Calculated properties

1. trigonal Y3GaAl2N6 (P3m1, #156): MACE-MPA-0 (machine-learned potential) lowest zone-centre optic mode frequency (negative when imaginary) 32.70 1/cm
2. scheelite-type YAsO4: HSE06 lowest zone-centre optic mode frequency (negative when imaginary) 156.4 1/cm
3. Mg3CdZn4Te8 (P3m1): GGA-PBEsol lowest zone-centre optic mode frequency (negative when imaginary) 16.41 1/cm
4. Mg3Ir2RhAl3 (P-62m): GGA-PBEsol lowest zone-centre optic mode frequency (negative when imaginary) 77.80 1/cm, ρ_ab (phonon-limited, 300 K) 13.01 micro-ohm cm, phonon contribution to the c-axis resistivity at 300 K 33.59 micro-ohm cm, dimensionless electron–phonon coupling λ_el-ph 0.387, electron mean free path (EMFP) at 300 K 8.258 nm